Computed values

Q: What does optB86b-vdW on r2SCAN geometries give for Pt impurity in Hf1 N1 [Fm3̄m] (rich limits from the elemental reference phases or the onset of spontaneous vacancy formation, neglecting secondary compound phases) (remark: not checked against measurements)?
A: The Hf-rich equilibrium activation enthalpy of interstitial diffusion, with its most stable site as the zero of energy is 8.20 eV and the N-rich equilibrium activation enthalpy of interstitial diffusion, with its most stable site as the zero of energy is 7.96 eV.

Task: estimate the RPBE//rev-vdW-DF2 result for an acetylacetonate adlayer on the Al/Ni-terminated NiAl(110) slab (1.64 nm² cell, acac: acetylacetonate) (remark: not checked against measurements; the surface itself rearranges; at best metastable in rev-vdW-DF2; may be far too high, as forms that rebuild the surface were set aside).
Answer: adlayer energy of formation normalized per adsorbate, 4.9 adsorbates per nm², reference gases CH₄, H₂O and H₂ 7.59 eV

Q: What does r2SCAN give for P substituting for N at a mixed (a+c) threading dislocation in Ga1 N1 [P6₃mc] (1/3⟨11-23⟩ dislocation on (11̄00), line parallel to [0001], energetically preferred core among those found, defect–defect distance along the line 10.4 Å)?
A: The nearest-neighbor distance of P at the dislocation core, charge state 0 is 1.83 Å, the Löwdin charge on P at the dislocation core in charge state 0 is 0.24 e, the distance of the lowest-energy site from the dislocation core centre, charge state 0 is 3.6 Å and the excess Voronoi volume of its most stable site in the clean dislocation core, for charge state 0 is 15.9 %.

Q: What does r2SCAN+rVV10 give for the reaction N-H* + RuO4 → N* and (RuO4·H)* on (111)-oriented TiN terminated by a full monolayer of NH instead of the next plane of nitrogen (0.93 nm² of surface per supercell) (remark: not checked against measurements)?
A: The energy change of reaction from isolated reactants to adsorbed products is -2.83 eV.

Q: What does HSE06 give for Ti at the Si position neighboring the C vacancy in 4H-SiC (4H polytype, charge -1, spin 1/2, on the hexagonal site of C and the quasi-cubic site of Si, about Cs symmetry, nucleus: C with 4 Si at 1.88 to 1.93 Å, 3.42 Å from the atom with the most spin, mean of 2 alike)?
A: The ¹³C isotropic hyperfine parameter a_iso is 47.4 MHz, the anisotropic ¹³C HFC A_aniso (A∥ = A_iso + 2A_aniso) is 5.85 MHz, the Voronoi spin population of the atom is 0.067 electrons, the site-projected net spin of s character (PAW sphere) is 0.007 electrons and the p contribution to the site's PAW-sphere spin magnetisation is 0.032 electrons.

Task: estimate the PBEsol result for Mn substituting for Si at the (011) twin boundary in C54 TiSi₂ (coverage of 3.53 solute atoms per nm², with c the longest axis and a the shortest) (remark: the functionals differ on the solute's moment).
Answer: magnetic moment of the Mn solute 1.68 μ_B

Q: What does LDA on r2SCAN+rVV10 geometries give for Y substituting for Al paired with O substituting for N at the 180° domain wall on (101̄0) in wurtzite AlN (IDB* zigzag wall, q = +1, defect sites (0.333, 0.667, 0) and (-0.333, 0.333, 0) in the paraelectric reference cell, 93 Å² of wall per defect, wall kept planar as it moves) (remark: not checked against measurements; uncorrected for its images' field, which can attract the wall)?
A: The largest overall uphill energy for the domain wall to get past the defect, easier of the two directions is 3.193 eV and the Ea for domain-wall motion past the defect (overall, hard direction) is 3.225 eV.

Task: estimate the HSE06//r2SCAN+rVV10 result for Si(110), with one H on each top Si atom, after replacing 0.8 H per nm² by Cl (1.25 nm² cell) (remark: r2SCAN+rVV10 missed its lab check on level shifts).
Answer: ΔE_vac vs. the unmodified surface (referenced to the potential deep in the slab) 0.18 eV

Q: What does ωB97X-D3(BJ) give for gaseous Cu(N2)⁺ (singlet, cation of: (dinitrogen)copper)?
A: The distance from the copper centre to a ligand nitrogen atom is 1.964 Å.

Task: estimate the PBEsol on r2SCAN geometries result for an excess Ca atom in non-crystalline Si₄O₅N₂ (total charge 0, sample mean over the set of cells) (remark: not checked against measurements; a learned potential made the glass; a lower path may be missing).
Answer: migration energy barrier to a distance of 10 Å, referenced to the lowest site 2.50 eV

Task: estimate the transition-state theory on RPBE//r2SCAN+rVV10 result for the reaction Si2H6(g) → SiH3* + SiH3* (dissociative adsorption; SiH3 goes to the Si atom and SiH3 to the Ge atom) at the two atoms of one dimer (bare Si and bare Ge) on otherwise H-terminated Si₀.₅Ge₀.₅(001)-(2×1), coherently strained to Si (−2.0% strain) (slab model with a 2.36 nm² lateral cell) (remark: r2SCAN+rVV10 missed its lab check on barriers; one random arrangement of the alloy).
Answer: common logarithm of the barrier-crossing frequency per free site, in s⁻¹, from the gas at 1 Torr and 400 °C -4.8, common logarithm of the barrier-crossing frequency per free site, in s⁻¹, from the gas at 1 Torr and 600 °C -3.2, common logarithm of the barrier-crossing frequency per free site, in s⁻¹, from the gas at 1 Torr and 800 °C -2.2 and common logarithm of the barrier-crossing frequency per free site, in s⁻¹, from the gas at 1 Torr and 1000 °C -1.4

Q: What does HSE06 ΔSCF on r2SCAN geometries give for a Ga atom (with a share of the trapped electrons; neighbours O at 1.84, 1.87 and 1.93 Å; nearest metal In at 2.81 Å; 1.62 Å from the defect) at an O vacancy (charge 0; the missing O was bonded to 2 In and 1 Ga; nearest metals Ga at 1.6 Å, In at 1.9 Å, In at 2.6 Å, Zn at 2.7 Å and Zn at 2.9 Å) in amorphous indium gallium zinc oxide with an atomic ratio of In:Ga:Zn = 2:1:1 (remark: not checked against measurements; a learned potential made the glass)?
A: The Ga 2p XPS binding energy shift vs. the mean over Ga atoms in the defect-free film is -0.50 eV.